Simulation summary

crystal  space group  case  method  E_strain [meV atom⁻¹]  axial stress under uniaxial loading (tensile positive) [GPa]
θ-Al2O3  C2/m  -0.8% uniaxial deformation along [010]  rigid-ion Morse (force field)  0.562  -2.542